Computed values

With PBEsol, we obtain for substitutional ruthenium on the titanium site in rhombohedral BaTiO3 (R3m) (substitution level 1/9) a net μ_spin per cell of 2 μ_B and a maximum spin magnetic moment on a single atom of 1.115 μ_B.
Calculations on the neutral bromine vacancy (site 2 of 2) in Br3 Cl1 Pd1 Tl2 (Amm2) (28-atom host supercell) with PBEsol+SOC yield a net μ_spin per cell of 0.994 μ_B, a maximum spin magnetic moment on a single atom of 0.584 μ_B and a magnitude of the largest atomic orbital magnetic moment of 0.209 μ_B.
Calculations on substitutional tantalum on the tellurium site in O3 Te1 (P6322) (substitution level 1/12) with r²SCAN+D3(BJ)-ATM yield a net μ_spin per cell of 1 μ_B and a maximum spin magnetic moment on a single atom of 0.091 μ_B.
With r²SCAN+D3(BJ), we obtain for substitutional arsenic on the sulfur site in La3 O3 S1 (R-3) (substitution level 1/4) a net μ_spin per cell of 1 μ_B and a maximum spin magnetic moment on a single atom of 0.022 μ_B.